{"compound": "V2AlC", "space_group": "P63/mmc", "system": "Ru(i) diffusion", "method": "HSE06 on r2SCAN geometries", "remark": "not checked against measurements; a hybrid on so coarse a k-mesh is unreliable in a metal", "migration energy in the (001) plane [eV]": 0.41}
{"compound": "gas-phase reaction Al(N(CH3)2)2(dmap) → Al(CH3NCH2CH(CH3)O)(N(CH3)2)2 + CH3", "system": "dmap: 1-dimethylamino-2-propoxide", "method": "rev-vdW-DF2//PBE0-D3(BJ)", "remark": "not checked against measurements", "reaction enthalpy at 298 K [kJ/mol]": 266.1}
{"compound": "gas-phase dissociative ionization e⁻ + RuCpCl → RuCl + Cp⁺ + 2 e⁻", "method": "B2GP-PLYP-D3(BJ)//ωB97X-D3(BJ)", "remark": "not checked against measurements", "thermodynamic threshold energy at 0 K [eV]": 12.95}
{"compound": "a-InGaZnO4", "system": "O atom (bonded to 2 In, 1 Ga and 1 Zn at 1.88 to 2.41 Å), undefected host, quenched structure no. 6", "method": "HSE06 on r2SCAN geometries", "remark": "such values missed their lab check; a learned potential made the glass", "electric quadrupole coupling constant C_Q of the O-17 nucleus [MHz]": 3.52}
{"compound": "low-cristobalite SiO2(101) carrying 4.9 single silanol (≡Si–OH) sites per nm²", "system": "etch step (*O)SnF3 + HCl(g) → *OH + SnClF3(g) (HCl breaking the last Sn-O back bond; once the site has reacted with 2 HF; Sn in place of the reacting Si atom; the site also has a dative bond to *OH), computational cell spanning 1.63 nm² in the surface plane", "method": "r2SCAN+rVV10", "zero-point energy correction to the adsorption energy prior to reaction [eV]": 0.05, "change in zero-point energy from isolated reactants to isolated products [eV]": 0.08}
{"compound": "c-CeO2(110) (fluorite, Fm-3m, free-standing slab, 3 cation layers)", "system": "zero adsorbate coverage", "method": "HSE06 on r2SCAN+rVV10 geometries", "remark": "not checked against measurements; the k-mesh can miss a band edge", "E_vac − E_VBM averaged over both surfaces [eV]": 5.29, "electron affinity E_vac − E_C (avg. of both sides) [eV]": 2.46, "calculated bandgap energy (counting any surface states) [eV]": 2.83}
{"compound": "the aqueous cleavage of the Si-Cl bond of SiCl2(OH)-Cl by HF2⁻", "system": "3 further explicit waters, etchant at 1 mol/L, associative path", "method": "LC-ωPBE-D3(BJ)/SMD//B3LYP-D4", "remark": "this method missed its lab check; the change with temperature is unreliable", "log10(k_Eyring/s⁻¹) per bond at 80 °C with 1 mol/L etchant": 5.3}
{"compound": "surface vacancy on fcc Cu(210)", "system": "supercell enlarged to 180 sites, unreconstructed", "method": "RPBE", "remark": "not checked against measurements; this ideal face wouldn't be stable in equilibrium", "energy of formation, E_f, measured from the bulk [eV]": 0.01}
{"compound": "gaseous Rh(C5Me5)", "system": "name: (pentamethylcyclopentadienyl)rhodium", "method": "binary-encounter-Bethe (BEB) theory on Hartree-Fock orbitals with an ωB97M-V threshold", "remark": "not checked against measurements; Hartree-Fock's electronic state may differ from DFT's", "maximum total electron-impact ionization cross section [Å²]": 31.3, "electron kinetic energy at the ionisation cross-section peak (E_peak) [eV]": 72}
{"compound": "gas-phase reaction TaEt5 + H2O → TaEt4(OH) + C2H6", "method": "r2SCAN-D4//PBE0-D3(BJ)", "remark": "not checked against measurements", "reaction enthalpy at 298 K [kJ/mol]": -182.0}
{"compound": "BaCd", "space_group": "Pm-3m", "system": "structure optimized with r2SCAN", "method": "PBEsol", "ballistic conductance per unit area across the (001) plane [×10¹⁵ S/m²]": 0.431, "ballistic conductance per unit area across the (110) plane [×10¹⁵ S/m²]": 0.465, "ballistic conductance per unit area across the (111) plane [×10¹⁵ S/m²]": 0.489}
{"compound": "BaSi2", "space_group": "P6/mmm", "system": "structure optimized with r2SCAN", "method": "r2SCAN + spin-orbit coupling", "remark": "the lattice has imaginary phonons at 295 K in one or more functionals", "mean Fermi velocity v_F [×10⁵ m/s]": 7.02}
{"compound": "neutral Co atom interacting with a neutral Ni atom in vacuum", "system": "lowest-energy state found, zero impact parameter, as a function of c.m. collision energy", "method": "scalar-relativistic PBE0", "remark": "not checked against measurements", "closest-approach distance at 1 eV [Å]": 1.673, "closest-approach distance at 3 eV [Å]": 1.556, "closest-approach distance at 10 eV [Å]": 1.367, "closest-approach distance at 30 eV [Å]": 1.162, "closest-approach distance at 100 eV [Å]": 0.933, "closest-approach distance at 300 eV [Å]": 0.721}
{"compound": "gas-phase dissociation APTES → CH3CH2OSi(O)(OCH2CH3)CH2CH2CH2NH2 + C2H5", "system": "parent molecule: (3-aminopropyl)triethoxysilane", "method": "B2GP-PLYP-D3(BJ)//ωB97X-D3(BJ)", "remark": "not checked against measurements", "dissociation energy at 0 K [eV]": 3.85}
{"compound": "SiClCH3(a) → CH3(a) + SiCl(a), CoSi(100), Co/Si termination", "method": "rev-vdW-DF2", "transition-state C–Si bond length for the bond being broken [Å]": 2.45, "magnitude of the imaginary vibrational wavenumber at the saddle point, slab kept rigid [cm-1]": 113, "Q_ads^TS (Bader, net) [e]": 0.05, "zero-point vibrational energy correction to the forward reaction barrier [eV]": -0.02}
{"compound": "Rh(211) with an adlayer of Al atoms", "system": "1.07 nm² of surface per periodic cell", "method": "rev-vdW-DF2", "remark": "not checked against measurements", "E_f per adsorbate at 0.9 nm⁻² (average, referenced to bulk Al) [eV]": -2.13, "E_f per adsorbate at 3.7 nm⁻² (average, referenced to bulk Al) [eV]": -2.12, "E_f per adsorbate at 5.6 nm⁻² (average, referenced to bulk Al) [eV]": -2.04, "E_f per adsorbate at 7.5 nm⁻² (average, referenced to bulk Al) [eV]": -1.88, "E_f per adsorbate at 11.2 nm⁻² (average, referenced to bulk Al) [eV]": -1.69, "E_f per adsorbate at 15.0 nm⁻² (average, referenced to bulk Al) [eV]": -1.28}